Calculated properties

Calculations on a surface Hf atom (bonded to 6 O, and to O of the adsorbate; 1.9 Å below the adsorbate-free surface's top heavy atom) beside intact adsorbed HCOOH on hydroxylated m-HfO₂(1̄11) termination (per nm²: 2.3 terminal OH, 2.3 μ-OH, 2.3 H₂O) (0.76 nm⁻² coverage) with HSE06 ΔSCF on r²SCAN+rVV10 geometries (remark: its lab check passed, but had no case like this; its calibration, in a metal, may not carry over; at best metastable, as a reacted form is lower; less sure for a transition metal in a compound) yield a Hf 4f7/2 core ionization energy (relative to the vacuum level of the surface with no adsorbate, calibrated using one experimental peak) of 21.17 eV.